Calculated properties

compound, case, method, remark, "trap energy E_T − E_V for the +1/0 transition, referenced to the Si valence band [eV]"
a Si vacancy with added H near the interface of SiO2 on Si(001) (model 3), 3.4 Å into the Si from interface 1, DFT (r2SCAN), one site in one model; the same calculation in HSE06 missed its lab check, 0.06